{"compound": "gas-phase reaction Si(CH3)3(N(CH3)2) → Si(CH3)3(NCH3) + CH3", "method": "a collision-limit estimate on CCSD(T)//PBE0-D3(BJ) with Lindemann falloff", "remark": "not checked against measurements", "log10 of an upper bound on the rate constant in s⁻¹ (300 °C, in 100 Pa of N2)": -12.3}
{"compound": "gas-phase reaction Al(CH3CH(CH2)CH3)I2 → Al(CH3CH(CH2)CH3)I + I", "method": "a collision-limit estimate on ωB97M(2)//PBE0-D3(BJ) with Lindemann falloff", "remark": "not checked against measurements", "log10 of an upper bound on the rate constant in s⁻¹ (300 °C, in 100 Pa of N2)": -14.7}
{"compound": "gas-phase reaction SiF3I → SiF3 + I", "method": "a collision-limit estimate on CCSD(T)//PBE0-D3(BJ) with Lindemann falloff", "remark": "not checked against measurements", "log10 of an upper bound on the rate constant in s⁻¹ (300 °C, in 100 Pa of N2)": -14.6}
{"compound": "gas-phase reaction cod → cyclo[CCH2CH2CHCHCH2CH2CH] + H", "system": "cod: 1,5-cyclooctadiene", "method": "a collision-limit estimate on ωB97M-V//PBE0-D3(BJ) with Lindemann falloff", "remark": "not checked against measurements", "log10 of an upper bound on the rate constant in s⁻¹ (300 °C, in 100 Pa of N2)": -22.4}
{"compound": "gas-phase reaction HCl → Cl + H", "method": "a collision-limit estimate on r2SCAN-D4//PBE0-D3(BJ) with Lindemann falloff", "remark": "not checked against measurements", "log10 of an upper bound on the rate constant in s⁻¹ (300 °C, in 100 Pa of N2)": -31.7}
{"compound": "gas-phase reaction cyclo[C(CH3)(SiI3)CHCHCHCH] → MeCp + SiI3", "method": "a collision-limit estimate on ωB97M(2)//PBE0-D3(BJ) with Lindemann falloff", "remark": "not checked against measurements", "log10 of an upper bound on the rate constant in s⁻¹ (300 °C, in 100 Pa of N2)": -4.7}
{"compound": "gas-phase reaction CF3C(O)CCOH → CF3C(O)CCO + H", "method": "a collision-limit estimate on r2SCAN-D4//PBE0-D3(BJ) with Lindemann falloff", "remark": "not checked against measurements", "log10 of an upper bound on the rate constant in s⁻¹ (300 °C, in 100 Pa of N2)": -6.0}
{"compound": "the gas-phase reaction Si(CH3)3(OH) → Si(CH3)2(OH) + CH3", "method": "a collision-limit estimate on CCSD(T)//PBE0-D3(BJ) with Lindemann falloff", "remark": "not checked against measurements", "log10 of an upper bound on the rate constant in s⁻¹ (300 °C, in 100 Pa of N2)": -16.7}
{"compound": "the gas-phase reaction Mo(acac)3 → Mo(acac)2(CH3) + CH3C(O)CHCO", "system": "acac: acetylacetonate", "method": "transition-state theory on ωB97M-V//PBE0-D3(BJ) with Lindemann falloff", "remark": "this method missed its lab check on main-group rates; the saddle lies below the separated products; a bond opens before this saddle, over an unknown barrier", "log10 of an upper bound on the rate constant in s⁻¹ (300 °C, in 100 Pa of N2)": -10.6}
{"compound": "gas-phase reaction Ru(C2H5)Cp(CO)2 → RuHCp(CO)2 + C2H4", "method": "transition-state theory on CCSD(T)//PBE0-D3(BJ) with Lindemann falloff", "remark": "the same calculation in ωB97M-V missed its lab check on main-group rates; a bond opens before this saddle, over an unknown barrier", "log10 of an upper bound on the rate constant in s⁻¹ (300 °C, in 100 Pa of N2)": -4.9}
{"compound": "gas-phase reaction AlI → Al + I", "method": "a collision-limit estimate on ωB97M(2)//PBE0-D3(BJ) with Lindemann falloff", "remark": "not checked against measurements", "log10 of an upper bound on the rate constant in s⁻¹ (300 °C, in 100 Pa of N2)": -25.8}
{"compound": "gas-phase reaction AlH2(MeCp) → AlH + MeCpH", "system": "MeCpH: 1-methylcyclopentadiene", "method": "transition-state theory on ωB97M(2)//PBE0-D3(BJ) with Lindemann falloff", "remark": "the same calculation in ωB97M-V missed its lab check on main-group rates; a bond opens before this saddle, over an unknown barrier", "log10 of an upper bound on the rate constant in s⁻¹ (300 °C, in 100 Pa of N2)": -7.1}